In2B4P3Sb3 (P3m1) by PET-OMAD-S (machine-learned potential) (remark: without LO-TO splitting) -> highest zone-center phonon 745 cm⁻¹